Simulation summary

| compound | space group | system | method | result | experimental value |
|---|---|---|---|---|---|
| Cu3 In1 | No. 221 | - | DFT-PBEsol | bulk modulus 132 GPa | - |
| NbRh2Cu | P4/mmm | - | DFT-HSE06 | lowest optical phonon at the zone centre (negative if imaginary) 119.2 cm⁻¹ | - |
| Al1 Ba1 | No. 74 | - | DFT-PBEsol | volume 31.6 Å³/atom | - |
| AgCu8 | I4/mmm | - | GFN1-xTB (tight binding) | lowest optical phonon at the zone centre (negative if imaginary) 73.34 cm⁻¹ | - |
| Y2SiSe | R-3m | - | PET-OMAD-S (machine-learned potential) | elastic constant C44 64.06 GPa; Poisson's ratio (Hill average) 0.234; longitudinal speed of sound in a polycrystal 5.048 km/s; transverse speed of sound in a polycrystal 2.976 km/s; elastic Debye temperature 341.2 K | - |
| Fe2 N1 Ni1 Zn1 | No. 123 | - | DFT-r2SCAN | energy of formation -0.11 eV/atom | - |
| As1 In1 Se1 Zn1 | No. 160 | +1% biaxial strain in the (0001) plane | DFT-PBEsol | volume 25.8 Å³/atom | - |
| ordered CdS0.75Se0.25 | No. 38 | - | DFT-PBEsol | lowest optical phonon at the zone centre (negative if imaginary) 36.05 cm⁻¹; mean lattice thermal conductivity at 300 K 8.710 W/(m K); mean lattice thermal conductivity at 300 K with a single isotope of each element 8.960 W/(m K) | - |
| Au1 Fe4 Nb1 | No. 216 | - | DFT-r2SCAN | volume 13.5 Å³/atom | - |
| Mo2RuIr5Al4 | I4/mmm | +1.6% uniaxial strain along [100] | DFT-PBEsol | density of states within about 0.4 eV of the Fermi level 0.319 states/eV per atom; energy relative to the unstrained cell 3.905 meV/atom; uniaxial stress, positive in tension 5.688 GPa | - |
| Ag2 Al1 Ga1 S3 Te1 | No. 1 | - | DFT-r2SCAN | volume 23.4 Å³/atom | - |
| lithium fluoride (LiF) | No. 194 | - | r²SCAN+D3(BJ)-ATM | calculated smallest direct gap 8.609 eV | LiF (Fm-3m): band gap 14.0 eV |
| Ga2 La1 Mg1 Ni2 | No. 12 | - | DFT-PBEsol | density of states within about 0.4 eV of the Fermi level 0.646 states/eV per atom; highest zone-centre vibration of the computed cell 313.4 cm⁻¹ | - |
| Al1 N3 W1 | No. 40 | - | DFT-PBEsol | mean electron mass 0.89 m_e | - |
| silver plumbite (Ag2PbO2) | No. 15 | -1.2% biaxial strain in the (010) plane | DFT-PBEsol | lowest optical phonon at the zone centre (negative if imaginary) 36.19 cm⁻¹; mean electronic relative permittivity 8.304; long-wavelength refractive index (mean over directions) 2.882 | - |
| MAX-phase niobium gallium carbide | - | - | DFT-HSE06 | calculated band gap 0.00 eV | - |